{"compound": "Al2O3 on In0.5Ga0.5As(110)", "system": "As atom (bonded to 1 Si at 2.42 Å, 1 Ga at 2.49 Å and 1 In at 2.67 Å; bonded to the added Si; 0.6 Å into the In0.5Ga0.5As from the interface) at a Ga dangling bond (backed by three As) with Si in place of the Ga (charge +1; spin moment 1 μB; 1.0 Å into the In0.5Ga0.5As from the interface) in a stack", "method": "PBEsol ΔSCF on HSE06 geometries", "remark": "atoms' shifts narrowly missed their lab check; one small model of the interface; the alloy is an ordered stand-in", "initial-state part of the As 3d shift (relative to the mean line inside the In0.5Ga0.5As without the defect) [eV]": 0.25, "final-state (screening) part of the As 3d shift (relative to the mean line inside the In0.5Ga0.5As without the defect) [eV]": -0.01}
{"compound": "ligand-exchange pathway from TaH2I3 + SiH4 to TaH3I2 + SiH3I in the gas phase", "method": "ωB97M-V//ωB97X-D3(BJ)", "remark": "not checked against measurements", "reaction enthalpy at 298 K [kJ/mol]": 68.2, "Gibbs energy of reaction at 100 °C and 1 bar [kJ/mol]": 54.2, "Gibbs energy of reaction at 200 °C and 1 bar [kJ/mol]": 49.7, "Gibbs energy of reaction at 300 °C and 1 bar [kJ/mol]": 45.1, "Gibbs energy of reaction at 400 °C and 1 bar [kJ/mol]": 40.4}
{"compound": "the aqueous cleavage of the Si-N bond of Si(OH)3-NHSiH3 (a cluster model of silicon nitride) by HF2⁻", "system": "no further explicit waters, etchant at 1 mol/L, associative path", "method": "DLPNO-CCSD(T)/CBS//B3LYP-D4 plus ωB97M-V/SMD solvation", "remark": "this method missed its lab check; with so few waters the separated reactants lie too high, so the etchant seems too reactive", "Gibbs energy of the product complex relative to the separated reactants (25 °C) [kJ/mol]": -52.3}
{"compound": "amorphous Si3N4 with 4.3 NH2 and 4.3 NH per nm²", "system": "reaction NH2* + H2S → SH* + NH3 (surface group's replacement), 1.16 nm² surface cell", "method": "RPBE//r2SCAN+rVV10", "remark": "not checked against measurements; its edge-sharing tetrahedra may be unusually reactive; one patch of a glass that a learned potential made; the by-product is still bonded", "reaction energy (from the separated reactants to the adsorbed products, before desorption) [eV]": 0.83}
{"compound": "low quartz (silicon dioxide)", "system": "pair made of a magnesium dopant on a silicon site and a tin dopant on a silicon site, -1 charge state, S = 1/2, symmetry close to C1", "method": "r2SCAN on HSE06 geometries", "remark": "HSE06, which gave the structure, may spread the hole too far", "net spin on all the Mg atoms [electrons]": -0.01, "net spin on all the O atoms [electrons]": 1.01, "net spin on all the Si atoms [electrons]": 0.00, "net spin on all the Sn atoms [electrons]": -0.01}
{"compound": "bond scission of adsorbed CNH2 that gives CNH* and H* on platinum (111)", "method": "harmonic transition-state theory on rev-vdW-DF2", "remark": "this method missed its lab check on barriers", "log10 of the forward rate constant in s⁻¹ (200 °C)": -1.0, "log10 of the forward rate constant in s⁻¹ (300 °C)": 1.3, "log10 of the forward rate constant in s⁻¹ (400 °C)": 2.9, "log10 of the backward rate constant in s⁻¹ (300 °C, per site at unit coverages)": 4.7}
{"compound": "elementary step HCOOH* → CHOH* + O* on the Ru(0001) surface precovered by 3.1 Me-amd nm⁻²", "system": "1.59 nm² cell, Me-amd: N,N'-dimethylacetamidinate", "method": "r2SCAN+rVV10//rev-vdW-DF2", "remark": "not checked against measurements; an adsorbed state may be short-lived", "reaction energy (each species adsorbed separately) [eV]": -0.87}
{"compound": "O dangling bond (backed by one Si) with added H near the interface of amorphous SiO2 on monolayer MoS2", "system": "in the amorphous SiO2, 2.4 Å away from interface 2", "method": "HSE06+D3(BJ)", "remark": "one site in one model; a lower structure may be missing; this method missed its lab check", "passivation reaction energy (negative if exothermic) exchanging atoms with H2 molecules (Fermi level at mid-gap of monolayer MoS2) [eV]": -2.73}
{"compound": "(101) ZnF2 surface", "system": "reaction Zn* + 2 F* + Hacac(g) → Zn vacancy + ZnF(acac)(g) + HF(g) at a top Zn atom (originally bonded to 5 F), surface unit cell of 1.32 nm²", "method": "ωB97M-V//r2SCAN+rVV10", "remark": "r2SCAN+rVV10 missed its lab check on which materials etch", "overall reaction energy per atom removed [eV]": 3.02}
{"compound": "vapor-phase conversion of IrCl(CO)3 and CH3 into Ir(CO)3 and CH3Cl by an abstraction mechanism", "method": "ωB97M-V//ωB97X-D3(BJ)", "remark": "this method missed its lab check on activation energies; strong spin-orbit coupling is left out", "activation enthalpy at 298 K (from separated reactants, doublet path) [kJ/mol]": 81.7}
{"compound": "hafnium orthosilicate", "space_group": "I41/amd", "system": "pair made of a lanthanum dopant on a hafnium site and a lanthanum dopant on a hafnium site, charge -1, spin 1/2, about C2h symmetry, nucleus: Si with 4 O at 1.60 to 1.61 Å, 1.61 Å from the atom with the most spin, mean of 2 alike", "method": "r2SCAN on HSE06 geometries", "net spin on the atom (in its Voronoi cell) [electrons]": -0.007}
{"compound": "gas-phase reaction CH2CCHCHCHCCH → CH2CCCHCHCCH + H", "method": "optB88-vdW//PBE0-D3(BJ)", "remark": "not checked against measurements", "reaction enthalpy at 298 K [kJ/mol]": 338.3}